Simulation summary

Formula & Space group & Method & Result \\
\hline
monoclinic Li$_2$InGaSe$_2$Te$_2$ & C2 & SevenNet-l3i5 (machine-learned potential) & Voigt–Reuss–Hill shear modulus 12.44 GPa; aggregate Young's modulus Y (VRH) 32.44 GPa; Poisson's ratio ν$_H$ in the Hill approximation 0.303; polycrystalline P-wave velocity 3.173 km/s; polycrystalline transverse sound velocity 1.685 km/s; Θ$_D$ (elastic) 182.6 K \\
tetragonal Ca$_2$VInAl$_2$S$_8$ & P$\bar{4}$2m & PET-OMat-S (machine-learned potential) & average volume per atom 23.4 Å^3/atom \\